Formula  Symmetry  Theory  Result
Zr2SnC MAX phase  P63/mmc  DFT (r2SCAN)  imaginary part of the interband dielectric function at 3 eV 14; imaginary part of the interband dielectric function at 5 eV 10
ScPdAuGa  F-43m  DFT (r2SCAN)  imaginary part of the interband dielectric function at 3 eV 8.5; imaginary part of the interband dielectric function at 5 eV 9.9
Pt1 Sn3 Sr1  I4mm  DFT (r2SCAN)  imaginary part of the interband dielectric function at 3 eV 14; imaginary part of the interband dielectric function at 5 eV 6.3
Ca1 Cu3 Sn2  C2/m  DFT (r2SCAN)  imaginary part of the interband dielectric function at 0.5 eV 65; imaginary part of the interband dielectric function at 0.75 eV 32; imaginary part of the interband dielectric function at 1 eV 23; imaginary part of the interband dielectric function at 1.25 eV 18; imaginary part of the interband dielectric function at 1.5 eV 17; imaginary part of the interband dielectric function at 2 eV 12
As4 Ge1 Pd1  P2$_{1}$/c  DFT (r2SCAN)  imaginary part of the interband dielectric function at 3 eV 21; imaginary part of the interband dielectric function at 5 eV 8.3
C1 La1 Mo2 Si2 Y1  Cm  DFT (r2SCAN)  imaginary part of the interband dielectric function at 0.5 eV 42; imaginary part of the interband dielectric function at 0.75 eV 33; imaginary part of the interband dielectric function at 1 eV 30; imaginary part of the interband dielectric function at 1.25 eV 25; imaginary part of the interband dielectric function at 1.5 eV 23; imaginary part of the interband dielectric function at 2 eV 20
As1 Ir1 La1  I4$_{1}$md  DFT (r2SCAN)  imaginary part of the interband dielectric function at 3 eV 11; imaginary part of the interband dielectric function at 5 eV 9.4
Co2 Fe1 Ni1  Cmme  DFT (r2SCAN)  imaginary part of the interband dielectric function at 0.5 eV 51; imaginary part of the interband dielectric function at 0.75 eV 34; imaginary part of the interband dielectric function at 1 eV 28; imaginary part of the interband dielectric function at 1.25 eV 27; imaginary part of the interband dielectric function at 1.5 eV 26; imaginary part of the interband dielectric function at 2 eV 24
Al1 Cu2 Pt8  C2/m  DFT (r2SCAN)  imaginary part of the interband dielectric function at 3 eV 13; imaginary part of the interband dielectric function at 5 eV 5.2
Ag5 Ca2 Zn4  Immm  DFT (r2SCAN)  imaginary part of the interband dielectric function at 3 eV 4.8; imaginary part of the interband dielectric function at 5 eV 3.9
B2 V3  P4/mbm  DFT (r2SCAN)  imaginary part of the interband dielectric function at 3 eV 22; imaginary part of the interband dielectric function at 5 eV 12
Ga2 Ni3 Sr1  P6/mmm  DFT (r2SCAN)  imaginary part of the interband dielectric function at 3 eV 7.2; imaginary part of the interband dielectric function at 5 eV 6.0
As1 Pd8 Te2  C2/m  DFT (r2SCAN)  imaginary part of the interband dielectric function at 0.5 eV 56; imaginary part of the interband dielectric function at 0.75 eV 40; imaginary part of the interband dielectric function at 1 eV 31; imaginary part of the interband dielectric function at 1.25 eV 26; imaginary part of the interband dielectric function at 1.5 eV 24; imaginary part of the interband dielectric function at 2 eV 15
Ca1 Ge1 Ir1 Si2  I4mm  DFT (r2SCAN)  imaginary part of the interband dielectric function at 3 eV 12; imaginary part of the interband dielectric function at 5 eV 8.5
Ir1 La1 Rh1  Imma  DFT (r2SCAN)  imaginary part of the interband dielectric function at 0.5 eV 75; imaginary part of the interband dielectric function at 0.75 eV 65; imaginary part of the interband dielectric function at 1 eV 53; imaginary part of the interband dielectric function at 1.25 eV 60; imaginary part of the interband dielectric function at 1.5 eV 52; imaginary part of the interband dielectric function at 2 eV 26
Cu1 Fe1 Zr2  P4/mmm  DFT (r2SCAN)  imaginary part of the interband dielectric function at 3 eV 14; imaginary part of the interband dielectric function at 5 eV 9.1
BaZnAs2  Cmcm  r²SCAN+rVV10  imaginary part of the interband dielectric function at 0.5 eV 22; imaginary part of the interband dielectric function at 0.75 eV 5.4; imaginary part of the interband dielectric function at 1 eV 3.2; imaginary part of the interband dielectric function at 1.25 eV 2.6; imaginary part of the interband dielectric function at 1.5 eV 2.1; imaginary part of the interband dielectric function at 2 eV 5.2
Ir1 Ni4 Zn3  Pmma  DFT (r2SCAN)  imaginary part of the interband dielectric function at 0.5 eV 116; imaginary part of the interband dielectric function at 0.75 eV 82; imaginary part of the interband dielectric function at 1 eV 55; imaginary part of the interband dielectric function at 1.25 eV 47; imaginary part of the interband dielectric function at 1.5 eV 38; imaginary part of the interband dielectric function at 2 eV 22
Cu1 Mg1 Zn11  C2/m  DFT (r2SCAN)  imaginary part of the interband dielectric function at 0.5 eV 164; imaginary part of the interband dielectric function at 0.75 eV 101; imaginary part of the interband dielectric function at 1 eV 56; imaginary part of the interband dielectric function at 1.25 eV 41; imaginary part of the interband dielectric function at 1.5 eV 35; imaginary part of the interband dielectric function at 2 eV 26
Ca6In2ON  Fm-3m  DFT (r2SCAN)  imaginary part of the interband dielectric function at 0.5 eV 3.4; imaginary part of the interband dielectric function at 0.75 eV 2.0; imaginary part of the interband dielectric function at 1 eV 1.6; imaginary part of the interband dielectric function at 1.25 eV 1.7; imaginary part of the interband dielectric function at 1.5 eV 1.6; imaginary part of the interband dielectric function at 2 eV 3.3
Cu13 Zn3  P$\bar{6}$m2  DFT (r2SCAN)  imaginary part of the interband dielectric function at 0.5 eV 38; imaginary part of the interband dielectric function at 0.75 eV 17; imaginary part of the interband dielectric function at 1 eV 12; imaginary part of the interband dielectric function at 1.25 eV 30; imaginary part of the interband dielectric function at 1.5 eV 18; imaginary part of the interband dielectric function at 2 eV 7.2
Pd8 Sn2 Zr1  C2/m  DFT (r2SCAN)  imaginary part of the interband dielectric function at 0.5 eV 94; imaginary part of the interband dielectric function at 0.75 eV 62; imaginary part of the interband dielectric function at 1 eV 40; imaginary part of the interband dielectric function at 1.25 eV 24; imaginary part of the interband dielectric function at 1.5 eV 20; imaginary part of the interband dielectric function at 2 eV 23
Sc2Ru6BC  Fm-3m  DFT (r2SCAN)  imaginary part of the interband dielectric function at 3 eV 29; imaginary part of the interband dielectric function at 5 eV 8.4
Al1 Ga1 Sc1 Zn1  Pmmm  DFT (r2SCAN)  imaginary part of the interband dielectric function at 3 eV 15; imaginary part of the interband dielectric function at 5 eV 12
Sr2YIn3  Cmmm  DFT (r2SCAN)  imaginary part of the interband dielectric function at 3 eV 7.9; imaginary part of the interband dielectric function at 5 eV 4.6
As3 Rh6 Sb1 Sr1  P$\bar{6}$m2  DFT (r2SCAN)  imaginary part of the interband dielectric function at 3 eV 13; imaginary part of the interband dielectric function at 5 eV 7.1
antiperovskite Ti$_{3}$AlC  -  DFT (r2SCAN)  imaginary part of the interband dielectric function at 3 eV 16; imaginary part of the interband dielectric function at 5 eV 9.7
Heusler Ni$_{2}$MnSi  -  DFT (r2SCAN)  imaginary part of the interband dielectric function at 0.5 eV 15; imaginary part of the interband dielectric function at 0.75 eV 10; imaginary part of the interband dielectric function at 1 eV 11; imaginary part of the interband dielectric function at 1.25 eV 8.2; imaginary part of the interband dielectric function at 1.5 eV 6.6; imaginary part of the interband dielectric function at 2 eV 8.3
Cu1 Sn4  P4/mmm  DFT (r2SCAN)  imaginary part of the interband dielectric function at 3 eV 4.2; imaginary part of the interband dielectric function at 5 eV 5.2
Cd1 Cu4 Er1  F$\bar{4}$3m  DFT (r2SCAN)  imaginary part of the interband dielectric function at 3 eV 11; imaginary part of the interband dielectric function at 5 eV 5.8
ordered Ta$_{1.5}$Nb$_{1.5}$Pd  C2/m  DFT (r2SCAN)  imaginary part of the interband dielectric function at 0.5 eV 101; imaginary part of the interband dielectric function at 0.75 eV 65; imaginary part of the interband dielectric function at 1 eV 53; imaginary part of the interband dielectric function at 1.25 eV 43; imaginary part of the interband dielectric function at 1.5 eV 36; imaginary part of the interband dielectric function at 2 eV 28
C1 Ga1 Sb1 Sc4  Cmcm  DFT (r2SCAN)  imaginary part of the interband dielectric function at 0.5 eV 25; imaginary part of the interband dielectric function at 0.75 eV 25; imaginary part of the interband dielectric function at 1 eV 22; imaginary part of the interband dielectric function at 1.25 eV 21; imaginary part of the interband dielectric function at 1.5 eV 24; imaginary part of the interband dielectric function at 2 eV 14